Crystal	Space group	System	Functional	Result
Ge3Hf3N8	P-6	-3% biaxial strain in the (0001) plane	DFT (r2SCAN)	cell parameter a 8.256 Å; unit cell dimension c 3.314 Å; crystallographic density Dx 7.346 g cm⁻³; mean NN distance 1.883 Å; shortest Ge–X distance (X in the first shell) 1.815 Å; maximum first-shell Ge–neighbour separation r_max 1.911 Å
NaOH	#129	-	r2SCAN+D4	theoretical Eg^dir 4.287 eV
SiGe	#11	-	DFT (r2SCAN)	volume per atom 21.4 Å3/atom
CrMnS2	#44	-	DFT (LDA)	net magnetization 1.67 μB per atom